DFT results

crystal & system & functional & remark & ΔE$_{lasting}$ = E(relaxed slab with O) + E(whatever left it, at rest) − E(untouched slab) − E(free O) [eV] \\
\hline
reconstructed variant of F-bearing amorphous SiO$_2$ & one impact of a neutral 5 eV O atom, normal incidence, aimed 0.1 Å from the highest Si atom, on a line passing 0.89 Å from an F 0.8 Å above the top and 0.10 Å from an Si 0.4 Å below the top, slab at 0 K & PBEsol on r2SCAN geometries & not checked against measurements; one trajectory, not a mean; a learned potential made the glass & -1.75 \\